r²SCAN predicts that cubic Y6Mg23Ga [Fm-3m] has a critical temperature T_c (Coulomb pseudopotential μ* = 0.10) of 0.00 K and a critical temperature T_c (Coulomb pseudopotential μ* = 0.16) of 0.00 K. r²SCAN predicts that YCd3 [Cmcm] has a critical temperature T_c (Coulomb pseudopotential μ* = 0.10) of 0.16 K and a critical temperature T_c (Coulomb pseudopotential μ* = 0.16) of 0.00 K. r²SCAN gives orthorhombic Ba2CuAu [Pmc2_1] a critical temperature T_c (Coulomb pseudopotential μ* = 0.10) of 0.13 K and a critical temperature T_c (Coulomb pseudopotential μ* = 0.16) of 0.00 K. PBEsol + spin-orbit coupling gives rhombohedral Bi2AsTe [R-3m] a critical temperature T_c (Coulomb pseudopotential μ* = 0.10) of 4.9 K and a critical temperature T_c (Coulomb pseudopotential μ* = 0.16) of 3.0 K. r²SCAN predicts that cubic PdAg7 [Fm-3m] has a critical temperature T_c (Coulomb pseudopotential μ* = 0.10) of 0.00 K and a critical temperature T_c (Coulomb pseudopotential μ* = 0.16) of 0.00 K. r²SCAN predicts that orthorhombic LaNiGe2 [Cmcm] has a critical temperature T_c (Coulomb pseudopotential μ* = 0.10) of 0.70 K and a critical temperature T_c (Coulomb pseudopotential μ* = 0.16) of 0.00 K. r²SCAN predicts that C14 Laves phase CsNa2 [P63/mmc] has a critical temperature T_c (Coulomb pseudopotential μ* = 0.10) of 0.00 K and a critical temperature T_c (Coulomb pseudopotential μ* = 0.16) of 0.00 K. r²SCAN predicts that rhombohedral Zr5C3N2 [R-3m] has a critical temperature T_c (Coulomb pseudopotential μ* = 0.10) of 1.5 K and a critical temperature T_c (Coulomb pseudopotential μ* = 0.16) of 0.18 K. r²SCAN gives hexagonal CaNi3AgB [P6/mmm] a critical temperature T_c (Coulomb pseudopotential μ* = 0.10) of 0.00 K and a critical temperature T_c (Coulomb pseudopotential μ* = 0.16) of 0.00 K. r²SCAN predicts that tetragonal RhHf2N2 [I4/mmm] has a critical temperature T_c (Coulomb pseudopotential μ* = 0.10) of 0.31 K and a critical temperature T_c (Coulomb pseudopotential μ* = 0.16) of 0.00 K. r²SCAN predicts that orthorhombic CaAuSn [Imm2] has a critical temperature T_c (Coulomb pseudopotential μ* = 0.10) of 0.64 K and a critical temperature T_c (Coulomb pseudopotential μ* = 0.16) of 0.12 K. r²SCAN predicts that half-Heusler NiZnSb has a critical temperature T_c (Coulomb pseudopotential μ* = 0.10) of 0.11 K and a critical temperature T_c (Coulomb pseudopotential μ* = 0.16) of 0.00 K. PBEsol + spin-orbit coupling gives tetragonal Sc5Bi4Te [I4/m] a critical temperature T_c (Coulomb pseudopotential μ* = 0.10) of 0.00 K and a critical temperature T_c (Coulomb pseudopotential μ* = 0.16) of 0.00 K. r²SCAN gives Ta3AlC2 MAX phase a critical temperature T_c (Coulomb pseudopotential μ* = 0.10) of 0.00 K and a critical temperature T_c (Coulomb pseudopotential μ* = 0.16) of 0.00 K. PBEsol + spin-orbit coupling predicts that C40 TaGe2 has a critical temperature T_c (Coulomb pseudopotential μ* = 0.10) of 2.4 K and a critical temperature T_c (Coulomb pseudopotential μ* = 0.16) of 0.76 K. r²SCAN gives monoclinic TaW3 [P2/m] a critical temperature T_c (Coulomb pseudopotential μ* = 0.10) of 0.00 K and a critical temperature T_c (Coulomb pseudopotential μ* = 0.16) of 0.00 K.